First-principles data

## reaction AlH2(Cp)* → AlH2* + (Cp)* on Al-terminated Al3Ti(110)
harmonic transition-state theory on r²SCAN+rVV10//rev-vdW-DF2 results
remark: the same calculation in rev-vdW-DF2 missed its lab check on barriers; the saddle is mainly another motion than the bond's breaking
log10 of the forward rate coefficient in s⁻¹ at 200 °C: 4.1
log10 of the forward rate coefficient in s⁻¹ at 300 °C: 5.7
log10 of the forward rate coefficient in s⁻¹ at 400 °C: 6.8
log10 of the site-normalized backward rate constant in s⁻¹ at unit coverages, 300 °C: 9.6
log10 of the reactive sticking probability at 300 °C: 0.0

## the reaction chain-C6* → CCCC* + C2* on Ru(10-15), chain-C6: a chain of bare carbon atoms
rev-vdW-DF2 results
carbon–carbon distance in the transition structure (bond being broken): 1.94 Å
ν‡ (magnitude of the imaginary frequency, fixed slab): 565 cm⁻¹
net Bader charge of the adsorbate at the transition state: -2.10 e
zero-point energy correction to the forward activation energy: -0.07 eV

## reaction Si2H6* → 2 SiH3* on Mo/Si-terminated tetragonal MoSi2(110)
harmonic transition-state theory on RPBE//rev-vdW-DF2 results
remark: an adsorbate has partly split; it probably has a faster way to split
log10 of the forward rate coefficient in s⁻¹ at 200 °C: 7.8
log10 of the forward rate coefficient in s⁻¹ at 300 °C: 8.7
log10 of the forward rate coefficient in s⁻¹ at 400 °C: 9.2

## wurtzite-type AlN with lanthanum substituted on 33.3% of the cation sites, (0001) film at +2% biaxial strain, one quasi-random Al32La16N48 cell
r²SCAN+rVV10 results
average Bader charge of Al: 2.46 e
average Bader charge of La: 1.80 e
average Bader charge of N: -2.25 e

## titanium carbide in Fm$\bar{3}$m, Ni$_{i}$
r2SCAN results
remark: not checked against measurements
heat of solution of Ni from bulk nickel: 4.93 eV

## gaseous SnCl2(OiPr), name: dichloro(isopropoxo)tin
ωB97M-V//ωB97X-D3(BJ) results
energy change on structural relaxation of the anion after vertical electron attachment: -0.90 eV

## amorphous SiO$_2$ with 4.1 OH groups/nm², N atom (in C6H20AlN3; bonded to H, 2 C and Al) of reacted Al(NMe2)3 (turned into C6H20AlN3 (with H2 from the slab, on O)), coverage 0.69 per nm²
r²SCAN+rVV10 results
remark: one small patch, and a learned potential made the glass; the surface is metastable, as it has a lower form; other products may be lower
length of the N–H bond: 1.02 Å
length of the N–C bond: 1.49 Å
length of the N–Al bond: 1.99 Å
vertical distance above the highest heavy atom of the adsorbate-free surface: -0.5 Å

## amorphous In-Zn-O with In:Zn = 1:3, Zn atom (bonded to 4 O; 3.51 Å from the defect) at interstitial H (charge -1; as H on metal; nearest metals Zn at 1.7 Å, Zn at 1.7 Å, In at 2.6 Å, Zn at 2.8 Å and Zn at 3.0 Å)
r2SCAN results
remark: not checked against measurements; a learned potential made the glass; usually not the lowest form at this charge; includes a lasting rearrangement of the glass; without the cell's charged background, about 0.2 eV higher per unit of positive charge; with the core hole its sign may differ
ΔE$_B$(Zn 1s, initial state) with respect to the pristine-film Zn average: -0.36 eV
ΔE$_B$(Zn 1s, initial state) with respect to the same site in the defect-free cell: -0.02 eV

## Si(100)-(2×1), with one Cl on each dimer atom, etch step (*Si)SiCl3 + HCl(g) → *SiH + SiCl4(g) (HCl breaking the last Si-Si back bond; once the site has reacted with 2 HCl), 1.18 nm² cell
ωB97M-V//r²SCAN+rVV10 results
remark: not checked against measurements; includes the strain of a crowded layer
pre-reaction adsorption energy, negative for a bound state: -0.17 eV

## C adatom on Ir(111)
transition-state theory on PBEsol with r²SCAN+rVV10's prefactor results
remark: the same calculation in r2SCAN+rVV10 missed its lab check on barriers
single-path hopping rate in the most favourable direction at 25 °C: 0.54 s⁻¹
single-path hopping rate in the most favourable direction at 100 °C: 260 s⁻¹
single-path hopping rate in the most favourable direction at 250 °C: 290000 s⁻¹
single-path hopping rate in the most favourable direction at 400 °C: 1.5e+07 s⁻¹

## dissociation of adsorbed cyclo[C(CH$_2$CH$_3$)(SiI)CHCHCHCH] into adsorbed EtCp and SiI on the Si-terminated (111) surface of CoSi$_2$
harmonic transition-state theory on RPBE//rev-vdW-DF2 results
log10 of the forward rate coefficient in s⁻¹ at 200 °C: 8.6
log10 of the forward rate coefficient in s⁻¹ at 300 °C: 9.6
log10 of the forward rate coefficient in s⁻¹ at 400 °C: 10.4
log10 of the site-normalized backward rate constant in s⁻¹ at unit coverages, 300 °C: 3.6

## OH⁻-induced splitting of SiF$_3$-SnH$_3$ (SiGeSn model cluster) at its Si–Sn bond under aqueous conditions, 3 further explicit waters, etchant at 1 mol/L, associative path
DLPNO-CCSD(T)/CBS//B3LYP-D4 plus ωB97M-V/SMD solvation results
remark: this method missed its lab check; in ωB97M-V/SMD it lies below a neighboring minimum, so is no barrier from that side
TS4 Gibbs energy ΔG referenced to the separate reactants at 25 °C (transfer of hydrogen): -67.7 kJ/mol

## the gas-phase reaction AlMe2(vinyl) → AlHMe2 + C2H2
transition-state theory on r²SCAN-D4//PBE0-D3(BJ) results
remark: not checked against measurements; the saddle lies below the separated products
log10(k∞/s⁻¹) at 200 °C: -7.5
log10(k∞/s⁻¹) at 300 °C: -3.8
log10(k∞/s⁻¹) at 400 °C: -1.3

## aqueous conversion of Si(NH$_2$)$_3$(NHBH$_2$) and H$_3$PO$_4$ into BH$_2$(NH$_2$) and Si(NH$_2$)$_3$(OP(O)(OH)$_2$), undissociated molecules at 1 mol/L in pure water, no explicit solvent
LC-ωPBE-D3(BJ)/SMD//B3LYP-D4 results
remark: checked against only a few measurements
Gibbs free energy of reaction at 25 °C: -98.4 kJ/mol

## the gas-phase dissociative ionization e⁻ + TaF5(NMe3) → TaF4(NMe3) + F⁺ + 2 e⁻
PBE0-D3(BJ)//ωB97X-D3(BJ) results
remark: not checked against measurements
E$_{th}$ (thermochemical, 0 K): 23.53 eV

## PhEt adsorbed on bare Cu(111), coverage 0.67 per nm², intact
vdW-DF2 results
remark: the same calculation in r2SCAN+rVV10 missed its lab check
electronic adsorption energy ΔE$_{ads}$, exothermic negative: -0.55 eV

## amorphous HfO2 with 6.7 OH per nm², then modified (OH replaced by F: 0.8 per nm²), recoil ejection of F from the surface, kick along the outward normal to the F atom, which has 1 F-Hf bond to the surface and is outermost, 1.19 nm² cell at 0 K
r²SCAN+rVV10 on r²SCAN geometries results
remark: not checked against measurements; a learned potential made the glass
rigid dissociation energy for loss of neutral F (no atoms relaxed): 7.44 eV

## periodic (001) heterostructure of alternating B1-phase SrO and BaO layers, 1 and 1 cation planes in turn, stress-free, space group P4mm, pseudocubic axes a ≤ b
PBEsol results
remark: the same calculation in r2SCAN+rVV10 missed its lab check; functionals disagree on whether it's polar; the cell is polar, so this may be a frozen ferroelectric's response
frequency of the soft mode polarized along a: 92 cm⁻¹
soft-mode wavenumber along b: 92 cm⁻¹
c-axis soft-mode frequency: 157 cm⁻¹
soft-mode dielectric strength normalised to the sum over all polar phonons (E ∥ a): 0.57
relative contribution of the soft mode to the lattice dielectric constant along b: 0.57
Δε$_{soft}$/ε$_{ion}$ along c: 0.39

## cobalt aluminide in Pm$\bar{3}$m, B at a vacancy trap on the Co sublattice
r²SCAN+rVV10 on rescaled r²SCAN geometries results
remark: not checked against measurements; run without spin, though r2SCAN would give the crystal moments
base-10 logarithm of the number of vacancies per host atom needed to bind half of the boron atoms at 100 °C: -22.6
base-10 logarithm of the number of vacancies per host atom needed to bind half of the boron atoms at 400 °C: -12.9
base-10 logarithm of the number of vacancies per host atom needed to bind half of the boron atoms at 800 °C: -8.5

## clean monoclinic ZrO$_2$($\bar{1}$11) surface, C atom (in C2H6N; bonded to 3 H and N; 1.3 Å above the adsorbate-free surface's top heavy atom) of the adsorbed product of the step SiMe3(NMe2) → SiMe3* + NMe2*, coverage 0.75 per nm²
PBEsol ΔSCF on r²SCAN+rVV10 geometries results
remark: not checked against measurements; the product may have lower forms
ΔBE(C 1s) vs. C bonded to 3 H and 1 N in Me3SiNMe2(g): -0.49 eV

## gas-phase ligand exchange Si(CH3)3(N(CH3)2) + SiH3N(CH3)2 → Si(CH3)2(N(CH3)2)2 + SiH3CH3
ωB97X-D3(BJ) results
ΔS$_{rxn}$ at 298 K and 1 bar: -24.4 J/(mol K)
zero-point vibrational energy contribution to the heat of reaction: -0.1 kJ/mol

## (0001)-oriented wurtzite GaN between shorted (111)-oriented silver electrodes, 8 cation planes thick, fcc Ag strained to fit the film, abrupt single-domain model
PBEsol with a finer k-mesh on r²SCAN+rVV10 geometries results
remark: the same calculation in r2SCAN+rVV10 missed its lab check; includes any change in the interface's bonding
n-type SBH difference between polarization states (away from minus toward the electrode): 0.79 eV

## amorphous Si$_3$N$_4$ with 4.3 NH$_2$ and 4.3 NH per 100 Å² of surface, bis(diethylamino)silane adsorbed, 2.33 nm² cell
optB88-vdW//r²SCAN+rVV10 results
remark: not checked against measurements; one patch of a glass that a learned potential made; the slab has a lower form
adsorption energy for molecular (undissociated) adsorption, negative if favourable: -1.12 eV

## reaction star-C4* → CCC* + C* on Al/Ir-terminated IrAl(110), star-C4: three bare carbon atoms around a fourth
harmonic transition-state theory on rev-vdW-DF2 results
remark: this method missed its lab check on barriers
log10 of the forward rate coefficient in s⁻¹ at 200 °C: 5.6
log10 of the forward rate coefficient in s⁻¹ at 300 °C: 7.0
log10 of the forward rate coefficient in s⁻¹ at 400 °C: 7.9
log10 of the site-normalized backward rate constant in s⁻¹ at unit coverages, 300 °C: 0.4